Calculated properties

Calculations on Si(110), with one H on each top Si atom, after replacing 2.4 H per nm² by F (1.25 nm² cell) with rev-vdW-DF2//r2SCAN+rVV10 (remark: r2SCAN+rVV10 missed its lab check on level shifts) yield a vacuum level shift relative to the unmodified surface, referenced to the electrostatic potential deep in the slab of 0.42 eV.

With r2SCAN+rVV10, we obtain for the (0001) surface of α-Al2O3 with 2.9 HCl per nm² adsorbed on the clean surface (1.37 nm² supercell) a vacuum level shift relative to the unmodified surface, referenced to the electrostatic potential deep in the slab of 2.04 eV.

With RPBE//r2SCAN+rVV10, we obtain for rearranged bare monoclinic HfO2(001) after replacement of 5.7 O/nm² with 2 Br each (1.05 nm² supercell) (remark: a rebuilt layer, which a real surface needn't reach) a vacuum level shift relative to the unmodified surface, referenced to the electrostatic potential deep in the slab of 0.53 eV.